{"formula": "lone Mn adatom on an octahedrally coordinated (1T) PtSe2 monolayer", "xc": "PBEsol", "remark": "the same calculation in r2SCAN+rVV10 missed its lab check on metal adatoms; the adatom is metastable, as it's lower once it enters or rearranges the surface", "adsorption energy relative to the free atom (negative = bound) [eV]": -2.664}
{"formula": "Ag/Cu(111) (single adatom, 1.5% biaxial tensile strain)", "xc": "PBEsol", "remark": "the same calculation in r2SCAN+rVV10 missed its lab check on metal adatoms", "adsorption energy relative to the free atom (negative = bound) [eV]": -2.632}
{"formula": "isolated Hf adatom on H-covered Ru(0001) (1 ML H, fcc sites)", "xc": "RPBE", "remark": "the same calculation in r2SCAN+rVV10 missed its lab check on metal adatoms; the adatom is metastable, as it's lower once it enters or rearranges the surface", "adsorption energy relative to the free atom (negative = bound) [eV]": -4.886}
{"formula": "Al single adatom on one-layer WS2, 3% biaxial stretch", "xc": "HSE06+D3(BJ)//r2SCAN+rVV10", "remark": "the same calculation in r2SCAN+rVV10 missed its lab check on metal adatoms; the program warned about an electronic state; may depend on the cell and k-mesh", "adsorption energy relative to the free atom (negative = bound) [eV]": -1.637}